DFT results

With r2SCAN, we obtain for orthorhombic BaAl₄S₇ [Pmn2₁, orthorhombic] a ΔEf of -1.53 eV per atom. Calculations on tetragonal Cs₂NiO₂ [I4/mmm, tetragonal] with r²SCAN+U+rVV10 yield a ΔEf of -1.26 eV per atom. With r2SCAN, we obtain for cubic Mo₈Zn₅₅S [Fm3̄m, cubic] (without spin polarization) a ΔEf of 0.00 eV per atom. Calculations on monoclinic FeCoSi₂ [P2₁, monoclinic] with PBEsol yield a ΔEf of -0.67 eV per atom. Calculations on tetragonal AuSn₅Se₄ [I4/mmm, tetragonal] with r²SCAN+rVV10 yield a ΔEf of -0.35 eV per atom. With HSE06, we obtain for monoclinic Cu₄ScRh₃(SO₄)₈ [C2/m, monoclinic] a ΔEf of -1.31 eV per atom. With r²SCAN+rVV10, we obtain for Hf3InN [Pm-3m] a ΔEf of -0.84 eV per atom. Calculations on cubic ScGa [Pm3̄m, cubic] with r2SCAN yield a ΔEf of -0.63 eV per atom. With r2SCAN, we obtain for monoclinic Mn₄FeGa [Cm, monoclinic] a ΔEf of -0.06 eV per atom. With r2SCAN, we obtain for tetragonal DyVO₄ (dysprosium orthovanadate) [I4₁/amd, tetragonal] a ΔEf of -3.32 eV per atom. Calculations on monoclinic In₄S₅ [C2/m, monoclinic] with r2SCAN yield a ΔEf of -0.70 eV per atom. Calculations on tetragonal ScZnGa₂ [P4/mmm, tetragonal] with LDA yield a ΔEf of -0.54 eV per atom.